Compound; Symmetry; Method; Volume [Å³ per atom]
NO3Br; P21; r2SCAN+D4; 17
Pt2TeCl4; Pm; rev-vdW-DF2; 25
Li₆Zn₂Si; P3̄m1, No. 164; PBE; 15
LiNiFe₂F₈; P1̄, No. 2; r2SCAN+U; 11
CrIClF; Fddd, No. 70; r2SCAN+U; 25
KCaSb; F4̄3m, No. 216; r2SCAN+rVV10; 38
ZrCoNiAl; F4̄3m, No. 216; r2SCAN; 14
P₄O₃S₆; P2₁/m, No. 11; r2SCAN+D4; 21